Simulation summary

When Sr2O(SO4) [C2/m, #12] is calculated with DFT (r2SCAN), the n-type DOS effective mass is 0.54 m_0, the N_c at 300 K is 9.9e+18 cm^-3, the energy separation to the next conduction band is 1.45 eV, the hole effective mass m_p* is 2.5 m_0, the density of states effective mass of holes is 7.4 m_0 and the valence band effective density of states N_v at 300 K is 5.1e+20 cm^-3.

We ran DFT (r2SCAN) on SrPtCu2 [R3m] and found that its real dielectric function ε_1(633 nm) is -2.4 and its imaginary permittivity ε″ at 633 nm is 9.2.